First-principles data

crystal & system & functional & remark & result \\
\hline
bare Ru(0001) slab & reaction [C4H9S]* + HfI4 → I* + [C4H9S]HfI3 at a full inhibitor layer of butanethiol (bound by BuSH → C4H9S* + ½ H2; 5.7 per nm²), supercell area 1.57 nm², p$_{gas}$ = 10 Pa & transition-state theory on rev-vdW-DF2//r2SCAN+rVV10 & not checked against measurements; a higher saddle may lie on the way; an inhibitor lifts off the surface, over an unknown barrier; from a constrained structure, not a true saddle; includes a rearrangement of the surface; the separated products may be too high; the top may be a constrained point on the way into the layer; with estimated vibrations & common logarithm of the net per-site reaction rate in s⁻¹ at 150 °C, competition from other reactions ignored -29.8; common logarithm of the net per-site reaction rate in s⁻¹ at 250 °C, competition from other reactions ignored -24.4; common logarithm of the net per-site reaction rate in s⁻¹ at 350 °C, competition from other reactions ignored -20.8 \\
bare W(110) slab & reaction HfCp(OMe)3 → C8H13HfO3* + H* (by C-H scission; HfCp(OMe)3 = (cyclopentadienyl)trimethoxohafnium) at a full inhibitor layer of (dimethylamino)trimethylsilane (bound by SiMe3(NMe2) → SiC5H14N* + ½ H2; 2.0 per nm²), supercell area 1.48 nm², p$_{gas}$ = 10 Pa & transition-state theory on r2SCAN+rVV10 & not checked against measurements; assumes that the H is carried off; the inhibitors move aside, over an unknown barrier; with estimated vibrations & common logarithm of the net per-site reaction rate in s⁻¹ at 150 °C, competition from other reactions ignored -9.2; common logarithm of the net per-site reaction rate in s⁻¹ at 250 °C, competition from other reactions ignored -8.9; common logarithm of the net per-site reaction rate in s⁻¹ at 350 °C, competition from other reactions ignored -8.6 \\
amorphous SiO$_{2}$ with 4.1 OH/nm² & reaction Mo(cht)(CO)3 → Mo(cht)(CO)2* + CO (Mo(cht)(CO)3 = tricarbonyl(cycloheptatriene)molybdenum) at a full inhibitor layer of bis(dimethylamino)dimethylsilane (bound by SiMe2(NMe2)2 + H* → SiC4H12N* + C2H7N; 2.1 per nm²), less one molecule per cell,, supercell area 1.45 nm², p$_{gas}$ = 10 Pa & transition-state theory on rev-vdW-DF2//r2SCAN+rVV10 & not checked against measurements; a lower path may exist; an unconfirmed saddle; one patch of a glass that a learned potential made; the reference layer relaxed to a lower form; the separated products may be too high; the slab has a lower form; with estimated vibrations & common logarithm of the net per-site reaction rate in s⁻¹ at 150 °C, competition from other reactions ignored -16.9; common logarithm of the net per-site reaction rate in s⁻¹ at 250 °C, competition from other reactions ignored -13.6; common logarithm of the net per-site reaction rate in s⁻¹ at 350 °C, competition from other reactions ignored -11.4 \\
Cu$_{2}$O(100) with 5.6 bridging OH per 100 Å² (model for the native oxide on copper) & reaction Ru(EtCp)2 → C14H17Ru* + H* (by C-H scission; Ru(EtCp)2 = bis(ethylcyclopentadienyl)ruthenium) at a full inhibitor layer of aniline (bound by aniline + OH* → C6H6N* + H2O; 4.2 per nm²), supercell area 1.43 nm², p$_{gas}$ = 10 Pa & transition-state theory on r2SCAN+rVV10 & not checked against measurements; a surface atom is drawn up, over an unknown barrier; from a constrained structure, not a true saddle; the final products' energy is unknown; with estimated vibrations & common logarithm of the net per-site reaction rate in s⁻¹ at 150 °C, competition from other reactions ignored -34.7; common logarithm of the net per-site reaction rate in s⁻¹ at 250 °C, competition from other reactions ignored -28.1; common logarithm of the net per-site reaction rate in s⁻¹ at 350 °C, competition from other reactions ignored -23.7 \\
AlN(0001) with 75% of the surface Al atoms bearing NH$_{2}$ and 25% bearing NH$_{3}$ & reaction N-H* + Ru(chd)(CO)3 → N-Ru(CO)3(chd·H)* (with further changes of bonds; Ru(chd)(CO)3 = tricarbonyl(1,3-cyclohexadiene)ruthenium), supercell area 1.00 nm², p$_{gas}$ = 10 Pa & transition-state theory on rev-vdW-DF2//r2SCAN+rVV10 & this method missed its lab check on sticking probabilities; includes a surface proton's move; other bonds change too; the polar slab has an unscreened field; the product can fall back, so it assumes a further step that takes 1 s; with estimated vibrations & common logarithm of the net per-site reaction rate in s⁻¹ at 150 °C, competition from other reactions ignored -31.5; common logarithm of the net per-site reaction rate in s⁻¹ at 250 °C, competition from other reactions ignored -28.0; common logarithm of the net per-site reaction rate in s⁻¹ at 350 °C, competition from other reactions ignored -25.7; common logarithm of the net per-site reaction rate in s⁻¹ at 450 °C, competition from other reactions ignored -23.9 \\
amorphous HfO2 with 6.7 OH per nm² & reaction O-[C3H7Cl2Si]* + Hf(NMe2)4 → O-Hf(NMe2)3* + [C3H7Cl2Si]NMe2* (Hf(NMe2)4 = tetrakis(dimethylamido)hafnium) at a full inhibitor layer of trichloro(propyl)silane (bound by Si(nPr)Cl3 + H* → SiC3H7Cl2* + HCl; 2.5 per nm²), less one molecule per cell,, 1.19 nm² cell, gas at 10 Pa & transition-state theory on optB88-vdW//r2SCAN+rVV10 & not checked against measurements; a by-product's leaving isn't counted; a higher saddle may lie on the way; an unconfirmed saddle; one patch of a glass that a learned potential made; the product can fall back, so it assumes a further step that takes 1 s; with estimated vibrations & common logarithm of the net per-site reaction rate in s⁻¹ at 150 °C, competition from other reactions ignored -7.8; common logarithm of the net per-site reaction rate in s⁻¹ at 250 °C, competition from other reactions ignored -10.3; common logarithm of the net per-site reaction rate in s⁻¹ at 350 °C, competition from other reactions ignored -12.0 \\
a-Si$_{3}$N$_{4}$ with 4.3 NH$_{2}$/nm² and 4.3 NH/nm² & reaction CoCp(CO)2 → Co(C5H5)(CO)* + CO (CoCp(CO)2 = dicarbonyl(cyclopentadienyl)cobalt), supercell area 1.16 nm², p$_{gas}$ = 10 Pa & transition-state theory on r2SCAN+rVV10 & this method missed its lab check on sticking probabilities; a spin crossing wasn't calculated; its edge-sharing tetrahedra may be unusually reactive; its electronic state is in doubt; one patch of a glass that a learned potential made; the slab has a lower form; with estimated vibrations & common logarithm of the net per-site reaction rate in s⁻¹ at 150 °C, competition from other reactions ignored -10.6; common logarithm of the net per-site reaction rate in s⁻¹ at 250 °C, competition from other reactions ignored -8.9; common logarithm of the net per-site reaction rate in s⁻¹ at 350 °C, competition from other reactions ignored -7.8; common logarithm of the net per-site reaction rate in s⁻¹ at 450 °C, competition from other reactions ignored -6.9 \\
amorphous Al$_{2}$O$_{3}$ with 7.2 OH/nm² & reaction [C2H5O]* + MoCl5 → Cl* + [C2H5O]MoCl4 at a full inhibitor layer of ethanol (bound by EtOH + OH* → C2H5O* + H2O; 5.4 per nm²), less one molecule per cell,, supercell area 1.11 nm², p$_{gas}$ = 10 Pa & transition-state theory on optB88-vdW//r2SCAN+rVV10 & not checked against measurements; in the adsorbed product the ligand only bridges to the surface; no saddle was found; one patch of a glass that a learned potential made; the products lie above the transition state; the slab has a lower form; with estimated vibrations & common logarithm of the net per-site reaction rate in s⁻¹ at 250 °C, competition from other reactions ignored 1.8; common logarithm of the net per-site reaction rate in s⁻¹ at 400 °C, competition from other reactions ignored 2.6; common logarithm of the net per-site reaction rate in s⁻¹ at 550 °C, competition from other reactions ignored 2.9 \\